Simulation summary

1. bare Mo(110) surface, surface Mo atom (bonded to 10 Mo, and to N of the adsorbate; 0.1 Å above the adsorbate-free surface's top heavy atom; one of 2 alike) beside intact adsorbed N2H4, coverage 0.89 per nm²: RPBE ΔSCF on r2SCAN+rVV10 geometries molybdenum 3d5/2 electron binding energy below the Fermi level after calibration against a single experimental peak 227.76 eV, E_B(Mo 3d5/2) − E_B(substrate Mo 3d5/2) -0.14 eV